First-principles data

Al₃MnHf₂ [No. 166] by r²SCAN → maximum atomic magnetic moment μ_max 3.25 Bohr magnetons, magnetization 0.00 T, absolute DOS spin polarization at EF 0.00 %, ferromagnetic stabilization energy relative to the lowest competing magnetic order -8 meV per magnetic atom